gaseous WOBr, name: bromooxotungsten by G0W0@ωB97X-D3(BJ)//ωB97X-D3(BJ) (remark: not checked against measurements) → binding energy of occupied level 7 (counted from the highest, with levels of like energy grouped) 12.0 eV, binding energy of occupied level 8 (counted from the highest, with levels of like energy grouped) 12.3 eV, binding energy of occupied level 9 (counted from the highest, with levels of like energy grouped) 13.4 eV, binding energy of occupied level 10 (counted from the highest, with levels of like energy grouped) 13.9 eV, binding energy of occupied level 11 (counted from the highest, with levels of like energy grouped) 14.2 eV, binding energy of occupied level 12 (counted from the highest, with levels of like energy grouped) 23.9 eV
glassy Ga₂O₃, Ga atom (with a share of the trapped electrons; neighbours O at 1.89, 1.92 and 2.08 Å; nearest metal Ga at 2.54 Å; 1.28 Å from the defect) at an O vacancy with one H 2.9 Å away (charge -1; as H on metal; the missing O was bonded to 3 Ga; the metals nearest to the vacant site are Ga at 1.3 Å, Ga at 1.6 Å, Ga at 2.6 Å, Ga at 3.5 Å and Ga at 3.5 Å) by r2SCAN (remark: such values missed their lab check; a learned potential made the glass; metals trap two of the electrons) → quadrupole coupling C_Q of ⁷¹Ga -33.3 MHz, field-gradient asymmetry η 0.76
a-In-Ga-O (cation ratio In:Ga = 1:5), O atom (bonded to 3 Ga; 2.87 Å from the defect) at an O vacancy (charge 0; the missing O was bonded to 3 Ga; nearest metals Ga at 1.4 Å, Ga at 1.7 Å, Ga at 2.1 Å, Ga at 3.1 Å and Ga at 3.6 Å) by r2SCAN (remark: such values missed their lab check; a learned potential made the glass) → quadrupole coupling C_Q of ¹⁷O 5.65 MHz, field-gradient asymmetry η 0.20
the reaction SiH3CH3* → SiH2CH3* + H* on Si-terminated NbSi2(10-12) precovered with 7.8 CH3 per nm², 1.53 nm² cell by harmonic transition-state theory on optB88-vdW//rev-vdW-DF2 (remark: the same calculation in rev-vdW-DF2 missed its lab check on clean surfaces' barriers; the surface itself rearranges; the layer rearranges into a higher form than its reference, and a lower one may exist; an adsorbed state may be short-lived; the barrier may be far too high, as the path may not begin at the reactant's lowest pose; may include a further rebuilding of the surface) → log10 of the backward rate constant in s⁻¹ (300 °C, per site at unit coverages) 8.5